Within r2SCAN, one sulfur atom introduced into the amorphous TiN structure (ensemble average over cells, no zero-point contribution) (remark: not checked against measurements; a site's energy may be too low, if the glass itself settled; a most stable site has a host atom moved to another place, and a lower one may have been missed; a learned potential made the glass) is found to have a solution energy at the most stable site (per atom, from triplet S2 gas) of -3.13 eV.
Within RPBE on rescaled r²SCAN geometries, an extra O atom in amorphous Ta50N32O18 (in one cell, at the most stable site, with nearby atoms Ta 2.05, Ta 2.12, Ta 2.14, Ta 2.21 Å away, without zero-point energy) (remark: not checked against measurements; a most stable site has a host atom moved to another place, and a lower one may have been missed; a learned potential made the glass) is found to have a solution energy at the most stable site (per atom, from triplet O2 gas) of -3.39 eV.
Within RPBE on rescaled r²SCAN geometries, one chlorine atom introduced into the amorphous Ta4N5 structure (in one cell, at the most stable site, with nearby atoms Ta 2.48, Ta 2.54, Ta 2.59, Ta 2.64, Ta 2.67, N 2.76, N 2.81 Å away, without zero-point energy) (remark: not checked against measurements; a most stable site has a host atom moved to another place, and a lower one may have been missed; a learned potential made the glass) is found to have a solution energy at the most stable site (per atom, from Cl2 gas) of -0.11 eV.
Within PBEsol on rescaled r²SCAN geometries, one bromine atom introduced into the amorphous Ta36Si14N50 structure (in one cell, at the most stable site, with nearby atoms Ta 2.60, Ta 2.65, Ta 2.75, N 2.82, Ta 2.91, N 2.92, N 2.93, N 2.99 Å away, without zero-point energy) (remark: not checked against measurements; a most stable site has a host atom moved to another place, and a lower one may have been missed; a learned potential made the glass) is found to have a solution energy at the most stable site (per atom, from Br2 gas) of -1.15 eV.
an extra F atom in amorphous TaC (in one cell, at the most stable site, with nearby atoms Ta 2.08, Ta 2.34, Ta 2.40 Å away, without zero-point energy) was studied in RPBE on rescaled r²SCAN geometries (remark: not checked against measurements; a site's energy may be too low, if the glass itself settled; a most stable site has a host atom moved to another place, and a lower one may have been missed; a learned potential made the glass), where its solution energy at the most stable site (per atom, from F2 gas) equals -3.12 eV.
Within PBEsol on rescaled r²SCAN geometries, one bromine atom introduced into the amorphous Ta2N structure (in one cell, at the most stable site, with nearby atoms Ta 2.50, Ta 2.74, Ta 2.75, N 2.87, N 2.87, Ta 2.90, Ta 2.91, Ta 2.92 Å away, without zero-point energy) (remark: not checked against measurements; a most stable site has a host atom moved to another place, and a lower one may have been missed; a learned potential made the glass) is found to have a solution energy at the most stable site (per atom, from Br2 gas) of 0.41 eV.
Within r2SCAN, one bromine atom introduced into the amorphous TaN structure (in one cell, at the most stable site, with nearby atoms Ta 2.55, N 2.81, N 2.84, N 2.86, Ta 2.86, Ta 2.92, Ta 3.00, Ta 3.06, Ta 3.14 Å away, without zero-point energy) (remark: not checked against measurements; a learned potential made the glass) is found to have a solution energy at the most stable site (per atom, from Br2 gas) of 0.06 eV.
one chlorine atom introduced into the amorphous W64B20N16 structure (in one cell, at the most stable site, with nearby atoms W 2.40, W 2.47, W 2.48, N 2.72, W 2.77 Å away, without zero-point energy) was studied in PBEsol on rescaled r²SCAN geometries (remark: not checked against measurements; a most stable site has a host atom moved to another place, and a lower one may have been missed; a learned potential made the glass), where its solution energy at the most stable site (per atom, from Cl2 gas) equals 0.40 eV.
one argon atom introduced into the amorphous TiSi structure (ensemble average over cells, no zero-point contribution) was studied in r2SCAN (remark: not checked against measurements; a site's energy may be too low, if the glass itself settled; a most stable site has a host atom moved to another place, and a lower one may have been missed; a learned potential made the glass), where its solution energy at the most stable site (per atom, from Ar gas) equals 4.19 eV.
Within RPBE on rescaled r²SCAN geometries, one helium atom introduced into the amorphous Ti42Si8N50 structure (in one cell, at the most stable site, with nearby atoms Ti 2.34, N 2.52, N 2.80 Å away, without zero-point energy) (remark: not checked against measurements; a cell of the glass isn't fully settled; a most stable site has a host atom moved to another place, and a lower one may have been missed; a learned potential made the glass) is found to have a solution energy at the most stable site (per atom, from He gas) of 0.48 eV.
Within PBEsol on rescaled r²SCAN geometries, one carbon atom introduced into the amorphous Ru80P20 structure (ensemble average over cells, no zero-point contribution) (remark: not checked against measurements; a learned potential made the glass) is found to have a solution energy at the most stable site (per atom, from diamond) of 0.41 eV.
one bromine atom introduced into the amorphous Ti35Si22N43 structure (in one cell, at the most stable site, with nearby atoms Ti 2.57, Ti 2.61, Ti 2.70, Ti 2.73, N 2.76, Ti 2.87, N 2.92 Å away, without zero-point energy) was studied in PBEsol on rescaled r²SCAN geometries (remark: not checked against measurements; the glass itself settled at a site, which makes this unsure; a most stable site has a host atom moved to another place, and a lower one may have been missed; a learned potential made the glass), where its solution energy at the most stable site (per atom, from Br2 gas) equals -0.64 eV.
Within r2SCAN, one oxygen atom introduced into the amorphous Mo2C structure (single cell, lowest-energy site, Mo neighbors at 2.05, 2.06, 2.10 and 2.11 Å, no ZPE) (remark: not checked against measurements; a most stable site has a host atom moved to another place, and a lower one may have been missed; a learned potential made the glass) is found to have a solution energy at the most stable site (per atom, from triplet O2 gas) of -2.55 eV.
one carbon atom introduced into the amorphous Ta75Si25 structure (one cell, ground-state site, nearest neighbors Ta at 2.15, 2.16, 2.17, 2.18, 2.28 and 2.36 Å, without ZPE correction) was studied in PBEsol on rescaled r²SCAN geometries (remark: not checked against measurements; the glass itself settled at a site, which makes this unsure; a most stable site has a host atom moved to another place, and a lower one may have been missed; a learned potential made the glass), where its solution energy at the most stable site (per atom, from diamond) equals -1.91 eV.
Within r2SCAN, one hydrogen atom introduced into the amorphous W64B20N16 structure (single-cell value, strongest binding site, W neighbor distances 1.83/1.85/1.89 Å, w/o ZPE) (remark: not checked against measurements; a learned potential made the glass) is found to have a solution energy at the most stable site (per atom, from H2 gas) of -0.09 eV.
one oxygen atom introduced into the amorphous Ta36Si14N50 structure (in one cell, at the most stable site, with nearby atoms Si 1.66, Ta 2.09, Ta 2.40 Å away, without zero-point energy) was studied in RPBE on rescaled r²SCAN geometries (remark: not checked against measurements; a most stable site has a host atom moved to another place, and a lower one may have been missed; a learned potential made the glass), where its solution energy at the most stable site (per atom, from triplet O2 gas) equals -3.60 eV.
an extra N atom in amorphous TaC (in one cell, at the most stable site, with nearby atoms Ta 1.92, Ta 2.05, Ta 2.06 Å away, without zero-point energy) was studied in r2SCAN (remark: not checked against measurements; a site's energy may be too low, if the glass itself settled; a most stable site has a host atom moved to another place, and a lower one may have been missed; a learned potential made the glass), where its solution energy at the most stable site (per atom, from N2 gas) equals -1.90 eV.
Within RPBE on rescaled r²SCAN geometries, one boron atom introduced into the amorphous Ta2N structure (in one cell, at the most stable site, with nearby atoms Ta 2.30, Ta 2.40, Ta 2.43, Ta 2.43, Ta 2.46, Ta 2.47, Ta 2.48, Ta 2.83 Å away, without zero-point energy) (remark: not checked against measurements; a most stable site has a host atom moved to another place, and a lower one may have been missed; a learned potential made the glass) is found to have a solution energy at the most stable site (per atom, from α-rhombohedral B) of -1.11 eV.
Within r2SCAN, an extra He atom in amorphous W2N (mean over cells, without zero-point energy) (remark: not checked against measurements; a cell of the glass isn't fully settled; a learned potential made the glass) is found to have a solution energy at the most stable site (per atom, from He gas) of 0.98 eV.
Within PBEsol on rescaled r²SCAN geometries, one fluorine atom introduced into the amorphous Ru70Ta30 structure (in one cell, at the most stable site, with nearby atoms Ta 2.16, Ta 2.20, Ta 2.24, Ru 2.29 Å away, without zero-point energy) (remark: not checked against measurements; the glass itself settled at a site, which makes this unsure; a most stable site has a host atom moved to another place, and a lower one may have been missed; a learned potential made the glass) is found to have a solution energy at the most stable site (per atom, from F2 gas) of -1.27 eV.
one nitrogen atom introduced into the amorphous Al60Ti40 structure (ensemble average over cells, no zero-point contribution) was studied in RPBE on rescaled r²SCAN geometries (remark: not checked against measurements; a learned potential made the glass), where its solution energy at the most stable site (per atom, from N2 gas) equals -2.31 eV.
Within RPBE on rescaled r²SCAN geometries, one carbon atom introduced into the amorphous Ti42Si8N50 structure (in one cell, at the most stable site, with nearby atoms Si 1.92, Si 1.96, Ti 2.25, Ti 2.25, Ti 2.32, Ti 2.36 Å away, without zero-point energy) (remark: not checked against measurements; a most stable site has a host atom moved to another place, and a lower one may have been missed; a learned potential made the glass) is found to have a solution energy at the most stable site (per atom, from diamond) of -0.17 eV.
Within r2SCAN, one fluorine atom introduced into the amorphous Ta50Si20N30 structure (single cell, lowest-energy site, Ta neighbors at 2.15, 2.27, 2.28 and 2.45 Å, no ZPE) (remark: not checked against measurements; a most stable site has a host atom moved to another place, and a lower one may have been missed; a learned potential made the glass) is found to have a solution energy at the most stable site (per atom, from F2 gas) of -3.15 eV.
Within PBEsol on rescaled r²SCAN geometries, an extra S atom in amorphous Ti42Si8N50 (mean over cells, without zero-point energy) (remark: not checked against measurements; the glass itself settled at a site, which makes this unsure; a most stable site has a host atom moved to another place, and a lower one may have been missed; a cell of the glass isn't fully settled; a site's energy may be too low, if the glass itself settled; a learned potential made the glass) is found to have a solution energy at the most stable site (per atom, from triplet S2 gas) of -3.04 eV.